Compound, Symmetry, Functional, Result
SrAl2Se4, Ama2, HSE, calculated minimum vertical gap between the valence and conduction bands 4.01 eV
Ca1 H6 Y2, "Immm, orthorhombic", GGA-PBE, E_form -0.65 eV per atom
Cr1 Cu2 Ni4 Si1, "I4/mmm, tetragonal", GGA-PBE, magnetic moment 0.45 μB/atom
KTcF6, P42/mcm, r2SCAN+rVV10, average volume per atom 15.7 Å3/atom